When Y2BiO2 [I4/mmm] (+1.2% biaxial strain in the (100) plane) is calculated with SevenNet-l3i5 (machine-learned potential), the softest optical mode frequency at q = 0 (negative if unstable) is 55.00 cm^-1. When YScCu2Ga2 [P-3m1] (at 6 GPa) is calculated with DFT-r2SCAN, the softest optical mode frequency at q = 0 (negative if unstable) is 94.15 cm^-1.